Simulation summary

## AgCuPdSn(100) slab (space group Pmn2$_1$), t$_{film}$ = 6.8 Å
MS2 results
DOS within ~0.2 eV of E$_F$: 0.513 states/eV per atom

## Hf$_2$ZrNbN$_4$ (space group Cmmm), neutral N monovacancy (V$_\text{N}$) (next to 4 Hf, 1 Nb and 1 Zr), simulation box of 32 atoms
r2SCAN results
DOS within ~0.4 eV of E$_F$: 0.330 states/eV per atom

## ordered SrCaSn$_{0.25}$Ge$_{0.75}$ (space group Pm)
RPBE+D3 results
remark: doubtful: it includes the strain energy of another functional's geometry
heat of formation: -0.59 eV/atom

## GeSb$_2$Se$_2$Te$_2$, 2D sheet
PBE results
remark: doubtful
conduction band minimum below the vacuum level: 4.97 eV

## GaAs (space group I-4m2), substitutional Cd impurity at the Ga site (Cd$_\text{Ga}$), doped at 1 in 16, biaxially strained by -3% in the (001) plane
SevenNet-l3i5 (machine-learned potential) results
substitution energy E$_{sub}$: 0.70 eV

## TaNbN (space group P31m)
r2SCAN results
DOS within ~0.4 eV of E$_F$: 0.374 states/eV per atom

## ordered Al$_{0.75}$In$_{0.25}$P$_{0.75}$As$_{0.25}$ (space group Amm2)
PBEsol results
excess enthalpy over a mechanical mixture of Amm2 In$_4$P$_3$As and Amm2 Al$_4$P$_3$As: 19.55 meV per atom

## ordered PtGe$_{0.5}$Si$_{0.5}$(100) slab (space group Pmn2$_1$), t$_{film}$ = 3.6 Å
PBEsol results
mean NN distance: 2.431 angstrom
geometric slab thickness excluding atomic radii: 2.981 angstrom
minimum distance between any two atoms: 2.393 angstrom

## CaZn5O6 (space group P3m1), neutral O vacancy (site 2 of 6), 36-atom cell
HSEsol results
calculated width of the largest electronic gap close to E$_F$: 1.777 eV
calculated energy gap between occupied and unoccupied states: 1.777 eV

## Mg$_5$ZnO$_6$ (space group Cmmm)
SevenNet-0 (machine-learned potential) results
heat of formation: -2.50 eV/atom

## hcp Lu(11-20) slab, t$_{film}$ = 6.9 Å
r2SCAN results
specific surface energy: 1.21 J m-2

## CaC$_2$-II(010) slab (space group C2/c), t$_{film}$ = 6.1 Å
PBE0@PBE results
calculated band-gap energy: 4.09 eV

## W2TeSe3 (space group P3m1)
rev-vdW-DF2 results
excess enthalpy over a mechanical mixture of P63/mmc WTe$_2$ and P63/mmc WSe$_2$: 24.86 meV per atom

## Sc$_2$InN$_3$ (space group Pmmm)
r2SCAN results
remark: doubtful: it includes the strain energy of another functional's geometry
heat of formation: -1.42 eV/atom

## Cu$_2$O (space group Pn-3m)
vdW-DF-C09 results
remark: doubtful: it includes the strain energy of another functional's geometry
heat of formation: -0.39 eV/atom
experiment: formation enthalpy -171 kJ/mol (298 K)

## PbCdTe$_2$ (space group P6$_3$mc), 2D sheet, N = 2 layers
LDA results
calculated band-gap energy: 0.00 eV

## CaMg$_{14}$Mn (space group Amm2), neutral Mg monovacancy (V$_\text{Mg}$) (site 6 of 7), 32-atom host supercell, chemical potentials taken from the elemental phases
PBEsol results
formation energy E$_f$: 0.67 eV

## SrCaPt6O8 (space group Pm-3)
PBE+rVV10L results
remark: doubtful: it includes the strain energy of another functional's geometry
excess enthalpy over a mechanical mixture of Pm-3n CaPt$_3$O$_4$ and Pm-3n SrPt$_3$O$_4$: -6.404 meV per atom

## NiO (space group R-3m), substitutional Sb impurity at the Ni site (Sb$_\text{Ni}$), 1-in-14 replacement
PBEsol results
cell parameter a: 2.973 angstrom
lattice parameter c: 7.196 angstrom
mean dopant–neighbour distance over the 6 closest atoms: 2.258 angstrom
volume change per atom: 5.000 %

## CrB, (001) slab, slab thickness of about 9 Å
PBEsol results
DOS within ~0.2 eV of E$_F$: 0.757 states/eV per atom
spin polarization near E$_F$: 14.20 %
highest spin moment of any atom: 1.216 μB

## NbW$_3$S$_4$Se$_4$ (space group P3m1), neutral Se monovacancy (V$_\text{Se}$) (site 3 of 4), simulation box of 36 atoms
PBE+D3(BJ) results
average outward displacement of the defect's nearest neighbors: -0.046 angstrom
maximum displacement of a host atom from its unrelaxed position: 0.050 angstrom

## ordered InTe$_{0.5}$Se$_{0.5}$ (space group R3m), 2D sheet, N = 2 layers
PET-MAD-S 1.6+D3(BJ) (machine-learned potential) results
energy of cleavage: 0.29 J m-2

## γ-LiAlO$_2$(001) slab, t$_{film}$ = 7.8 Å
PBE0@PBE results
ionization energy: 8.02 eV

## B20 CoSi, neutral Si monovacancy (V$_\text{Si}$), 32-atom supercell, Co-rich conditions
PBEsol results
formation energy E$_f$: 1.57 eV

## Pb3S2Se (space group C2/m)
PBEsol results
G$_{Hill}$: 31.91 GPa
Hill-averaged Young's modulus: 80.88 GPa
Voigt-Reuss-Hill Poisson ratio ν$_{VRH}$: 0.267

## Tl$_9$SbAs$_2$S$_9$ (space group P3m1)
PBE results
density ρ: 6.393 g cm⁻³
mean NN distance: 2.648 angstrom
cell parameter a: 9.856 angstrom
lattice parameter c: 7.409 angstrom
mean interatomic distance between arsenic and its 3 nearest neighbouring atoms: 2.286 angstrom
mean interatomic distance between antimony and its 3 nearest neighbouring atoms: 2.463 angstrom

## rutile RhO$_2$(001) slab, t$_{film}$ = 7.8 Å
PBEsol results
work function φ: 5.52 eV

## Al2NP (space group P3m1), (11-20) surface, 3.5 Å film
HSE06 results
calculated band-gap energy: 3.67 eV

## BiTaS$_4$ (space group Cm), neutral Ta monovacancy (V$_\text{Ta}$), simulation box of 36 atoms
optB88-vdW results
DOS within ~0.4 eV of E$_F$: 0.235 states/eV per atom

## HfSn2GeO8 (space group Cmm2)
PW91 results
calculated width of the largest electronic gap close to E$_F$: 1.558 eV
calculated energy gap between occupied and unoccupied states: 1.558 eV

## NbWS$_2$Se$_2$ (space group Cm), 2D sheet, layer number N = 1
rev-vdW-DF2 results
remark: doubtful
work function φ: 5.99 eV

## α-ThSi2-type LaSi$_2$(100) slab, t$_{film}$ = 8.5 Å
PBEsol results
mean NN distance: 2.583 angstrom
geometric slab thickness excluding atomic radii: 6.404 angstrom
minimum distance between any two atoms: 2.322 angstrom